Simulation summary

crystal	case	theory	remark	log10 permeability in mol/(m s Pa) at 200 °C (dilute-gas limit, median of 5 cells)	log10 permeability in mol/(m s Pa) at 400 °C (dilute-gas limit, median of 5 cells)	log10 permeability in mol/(m s Pa) at 900 °C (dilute-gas limit, median of 5 cells)
normal-density amorphous SiO2 generated by bond switching	one NH3 molecule	transition-state theory on r2SCAN on r2SCAN+rVV10 geometries	not checked against measurements; the glass is a bond-switching model; uncertain by an order of magnitude or more; a real film may be far more permeable; in some cells a lower path may be missing	-23.5	-21.1	-18.7